Computed values

compound; symmetry; case; theory; remark; result; measured
Cd3SeTe2; #164; -; SCAN; -; DOS near EF (about ±0.2 eV) 0.313 states/eV per atom; -
HfCuSi; P63/mmc; -; r2SCAN-L; -; DOS near EF (about ±0.2 eV) 0.361 states/eV per atom; -
CrRu3; #221; -; DFT (LDA); -; "DOS near EF (about ±0.2 eV) 1.090 states/eV per atom; average electron speed at the Fermi level 4.372 10⁵ m/s"; -
Ti3S2Se4; #156; -; r2SCAN+D3(BJ); -; DOS near EF (about ±0.2 eV) 0.198 states/eV per atom; -
WCo4Al5; P4/mmm; -; HISS; doubtful: the cells may be in different spin or electronic states, so their differences needn't come from the stated change; DOS near EF (about ±0.2 eV) 0.263 states/eV per atom; -
NiAuAgIn2; #156; uniaxial strain ∥ [11-20]: -2%; DFT-PBEsol; -; "DOS near EF (about ±0.2 eV) 0.470 states/eV per atom; E(ε) − E(0) 0.810 meV per atom; uniaxial normal stress (compression negative) -0.457 GPa"; -
Na2NiH4; #139; -; DFT-HSE06; -; "DOS near EF (about ±0.2 eV) 0.112 states/eV per atom; second-order elastic constant C13 25.31 GPa; second-order elastic constant C33 41.58 GPa; second-order elastic constant C44 25.63 GPa"; -
A15 Mo3Si; Pm-3n; +3% biaxial strain in the (001) plane; DFT-PBEsol; -; "DOS near EF (about ±0.2 eV) 0.526 states/eV per atom; E(ε) − E(0) 41.33 meV per atom; half-trace of the in-plane stress tensor (compression negative) 14.68 GPa"; -
alpha-CTa2; -; under 7.5 GPa; r2SCAN+rVV10; -; "DOS near EF (about ±0.2 eV) 0.218 states/eV per atom; average electron speed at the Fermi level 5.056 10⁵ m/s"; -
orthorhombic IrSi; -; -; OFR2; -; DOS near EF (about ±0.2 eV) 0.454 states/eV per atom; -
Co2AgAl3; #156; fixed Co2CuAl3 cell; DFT (LDA); -; "DOS near EF (about ±0.2 eV) 0.682 states/eV per atom; spin polarisation of the electronic states near the Fermi level -39.70 %; highest spin magnetic moment among all atomic sites 1.624 μB; magnetocrystalline anisotropy K per atom (K > 0 for an easy axis) 0.045 meV per atom; magnetocrystalline anisotropy energy density (positive for an easy axis) 0.552 MJ/m³; μ_orb of the most magnetic element 0.091 μB"; -
Co; R-3m; -; BEEF-vdW; -; "DOS near EF (about ±0.2 eV) 1.008 states/eV per atom; average electron speed at the Fermi level 3.177 10⁵ m/s; spin polarisation of the electronic states near the Fermi level -72.04 %; highest spin magnetic moment among all atomic sites 1.673 μB"; Co (P63/mmc): ordered moment 1.72 μB (for Co, 0 K, neutron diffraction)
MgY2Ag; #123; -; DFT-HSE06; -; "DOS near EF (about ±0.2 eV) 0.561 states/eV per atom; average electron speed at the Fermi level 5.295 10⁵ m/s"; -
Zr2N; I41/amd; -; DFT-r2SCAN; -; DOS near EF (about ±0.2 eV) 0.400 states/eV per atom; -
Ba2SrGaO; #123; -; DFT-PBEsol; -; "DOS near EF (about ±0.2 eV) 0.706 states/eV per atom; Voigt–Reuss–Hill shear modulus 22.30 GPa; VRH-averaged elastic modulus E 56.08 GPa; second-order elastic constant C11 67.00 GPa; second-order elastic constant C12 14.91 GPa; second-order elastic constant C13 28.62 GPa"; -
Mn2InGa; P4/mmm; -; DFT (LDA); -; "DOS near EF (about ±0.2 eV) 0.514 states/eV per atom; average electron speed at the Fermi level 4.518 10⁵ m/s; spin polarisation of the electronic states near the Fermi level -29.34 %; highest spin magnetic moment among all atomic sites 2.364 μB; magnetocrystalline anisotropy K per atom (K > 0 for an easy axis) 0.209 meV per atom; magnetocrystalline anisotropy energy density (positive for an easy axis) 2.406 MJ/m³"; -